First-principles data

Within optB88-vdW//rev-vdW-DF2, scission of surface-bound RuCl2(CO)3 into surface-bound RuCl2(CO)2 and CO on Ru(0001) predosed with Cl to 3.9 atoms/nm² (slab cell with a surface area of 1.02 nm²) (remark: the same calculation in rev-vdW-DF2 missed its lab check on clean surfaces' barriers; the saddle has no imaginary mode on a rigid slab; the layer rearranges into a higher form than its reference, and a lower one may exist) is found to have a transition-state destabilization relative to the clean surface, both energies referenced to the gas (positive = less stable) of 0.76 eV.